First-principles data

Q: What does r2SCAN ΔSCF on r2SCAN+rVV10 geometries give for a W atom (in Cl4W; bonded to 4 Cl, and to Si and 2 Ni of the surface) of reacted WCl6 (split into Cl4W (on Ni and Si) and 2 × Cl (on Si)) on bare NiSi (010) substrate (Pnma axes, b < a, c) (adsorption density 0.89 nm⁻²) (remark: not checked against measurements; the thin slab distorts; the surface is metastable, as it has a lower form; other products may be lower; less sure for a transition metal in a compound)?
A: The core-level W 4f7/2 binding-energy shift (relative to W bonded to 6 Cl in gaseous WCl6, after adding the adsorbate-free surface's work function) is -6.17 eV, the initial-state part of the W 4f7/2 shift (relative to W bonded to 6 Cl in gaseous WCl6, after adding the adsorbate-free surface's work function) is -2.96 eV and the final-state (screening) part of the W 4f7/2 shift (relative to W bonded to 6 Cl in gaseous WCl6, after adding the adsorbate-free surface's work function) is -3.21 eV.